First-principles data

## perovskite KNiF3 (Pm-3m)
r2SCAN results
net magnetic moment μ: 0.4 Bohr magnetons per atom